Calculated properties

* Sc2O2S (P-3m1): GGA-PBEsol conduction-band effective mass 0.78 mₑ
* cubic scandium rhodium boride (Sc2Rh6B) (Fm-3m): PET-MAD-S 1.6 (machine-learned potential) atomic volume 14.1 Å3/atom